Simulation summary

PBEsol predicts that monoclinic ordered Cd0.75Zn0.25S0.25Se0.75 (Cm, monoclinic) (under biaxial strain of +1% in the (001) plane) has an electron effective mass of 0.07 m0. PW91 gives rhombohedral ordered Na0.5Li0.5NbO3 (R3, rhombohedral) (+1.5% biaxial strain in (0001), no Poisson relaxation) (remark: doubtful: the k-points may have missed a band edge, or a crossing of bands) an electron effective mass of 1.41 m0. PBEsol predicts that orthorhombic Ba2ScTaO6 (Amm2, orthorhombic) (under uniaxial strain of +1% in the [010] direction) has an electron effective mass of 0.80 m0. PBE+D3(BJ) predicts that W4S5Se3 (P3m1) (-1% biaxial strain in the (0001) plane) has an electron effective mass of 0.51 m0. PBE predicts that rocksalt BaSe (pressure: 1 GPa) has an electron effective mass of 0.40 m0. PBEsol predicts that rhombohedral Lu4Y2O9 (R3, rhombohedral) has an electron effective mass of 0.44 m0. LDA predicts that rhombohedral Hf4Pt3NiGe4 (R3m, rhombohedral) (lattice parameters set to Ti4Pt3NiGe4 values) has an electron effective mass of 1.14 m0. r²SCAN predicts that monoclinic ordered Y3Ta0.5Nb0.5O7 (C2/m, monoclinic) (under biaxial strain of -0.75% in the (010) plane) (remark: doubtful) has an electron effective mass of 2.57 m0. PBEsol gives YScBN3 (Imm2) an electron effective mass of 0.44 m0. PBEsol gives tetragonal Sr2TiSnO6 (P4/mmm, tetragonal) an electron effective mass of 0.39 m0. PBEsol predicts that monoclinic In5AlP6 (Cm, monoclinic) (under uniaxial strain of -1.5% in the [001] direction) has an electron effective mass of 0.08 m0. LDA predicts that monoclinic ScInSi2O7 (C2, monoclinic) has an electron effective mass of 0.53 m0.